HSE06 predicts that W on the Hf site in polar orthorhombic HfO₂ [Pca2₁] (charge -3, spin 1/2, about C1 symmetry, nucleus: Hf with 7 O at 2.04 to 2.51 Å, 2.94 Å from the atom with the most spin) (remark: hardly checked against measurements for such a metal; the electron may be partly the host's own; the isotropic part lacks core polarization) has a ¹⁷⁷Hf Fermi contact hyperfine interaction of -12.8 MHz and a ¹⁷⁷Hf dipolar HFC A_dip (A∥ = A_iso + 2A_dip) of 0.77 MHz.

r2SCAN on HSE06 geometries gives the Sr–N complex (Sr_Hf–N_O) in ordered Hf₀.₅Zr₀.₅O₂ [Pc] (polar orthorhombic phase, Hf and Zr in alternate (001) planes, charge 0, spin 1/2, on the O site with 2 Hf and 1 Zr at a mean 2.11 Å, about C1 symmetry, nucleus: Hf with 7 O at 1.99 to 2.64 Å and 1 N at 2.17 Å, 2.17 Å from the atom with the most spin) (remark: the isotropic part lacks core polarization) a ¹⁷⁷Hf Fermi contact hyperfine interaction of -17.1 MHz and a ¹⁷⁷Hf dipolar HFC A_dip (A∥ = A_iso + 2A_dip) of 0.88 MHz.